compound; space group; case; measured; theory; remark; result
GaSi3; Pmna; -; -; DFT (r2SCAN); -; volume 20.1 Å³ per atom
Ag3Mn(NO3)F6; P1; (-111)-oriented surface; -; DFT (r2SCAN); may be polar; surface energy 0.37 J/m²
Li2FeSnO4; I-4m2; -; -; r2SCAN+U; -; "largest atomic moment 3.44 μB; magnetisation 0.00 T; lead of parallel spins over the best other order -39.6 meV per magnetic atom"
Ca4C3; C2/m; -; -; DFT (r2SCAN); -; energy of formation -0.19 eV per atom
BaCuFeF6; P21/c; -; -; r2SCAN+U; -; energy of formation -2.85 eV per atom
Ru2VO5; P2/c; -; -; r2SCAN+U; -; "largest atomic moment 1.24 μB; magnetisation 0.00 T; size of the spin polarisation at Fermi level 100 %"
Hg4SiO4; C2/c; -; -; r2SCAN+rVV10; -; net moment 0.00 μB per atom
B2PS; P-3m1; -; -; hybrid DFT (HSE06); -; computed band gap 1.60 eV
ScMo(BO3)2; C2/c; -; -; BEEF-vdW; -; "density 4.15 g/cm³; energy above competing phases 66 meV/atom"
Ba2MoN2; P21212; -; -; DFT (r2SCAN); -; volume 28.4 Å³ per atom
HoB3O6; R-3; -; -; hybrid DFT (HSE06); 4f levels left out; computed least direct gap 7.25 eV
PdRu2O4; P1; -; -; DFT (r2SCAN); -; energy of formation -0.74 eV per atom
Zn3VO5; P21; -; -; r2SCAN+U; -; energy of formation -1.90 eV per atom
diruthenium phosphide; Fm-3m; -; Ru2P (Pnma): density = 9.855 g/cm³ (x-ray); DFT (r2SCAN); -; "density 9.25 g/cm³; energy above competing phases 102 meV/atom; cohesive energy 5.69 eV/atom; states at Fermi level 1.20 per eV per atom"
CoPd3S; R-3c; double counting: fixed, bands: pbesol, kelvin: 600; -; PBEsol+DMFT at 600 K with a fixed double counting, paramagnetic; -; "paramagnet's gap by DMFT 0.0 eV; mass enhancement by DMFT 2.89; electronic heat capacity coefficient γ by DMFT, per formula unit 32.7 mJ/(mol K²); paramagnet's largest lasting local moment along one axis by DMFT 1.37 μB; largest instantaneous local moment along one axis by DMFT 1.75 μB"
CaTiP2O6; P21; -; -; r2SCAN+U; the magnetic order is undecided; "largest atomic moment 0.70 μB; lead of parallel spins over the best other order -1 meV per magnetic atom"